First-principles data

Crystal & System & Functional & max. harmonic vib. freq. of the guest (frozen host) [cm^-1] & Harmonic frequency of the adsorbate's 2nd highest mode (frozen substrate) [cm^-1] & 3rd highest harmonic vibrational frequency of the guest (sheet fixed) [cm^-1] & 4th highest harmonic vibrational frequency of the guest with the sheet fixed [cm^-1] & Harmonic wavenumber of the guest with the sheet held still (5th highest mode, negative if imaginary) [cm-1] & ν‡ along the reaction coordinate (sheet held fixed) [cm^-1] \\
\hline
single H$_2$ molecule on freestanding monolayer h-BN with a pore formed by removing one N atom and its three neighbors and replacing the 6 edge atoms with O & permeation TS & r2SCAN+rVV10 & 4540 & 589 & 578 & 292 & -141 & 297 \\